Calculated properties

Compound & Symmetry & Functional & Electron effective mass m* [m_e] \\
\hline
LiMg2ScS4 & P2/m, No. 10 & r²SCAN & 0.69 \\
K2(OH)Cl & P21/m, No. 11 & r²SCAN & 0.48 \\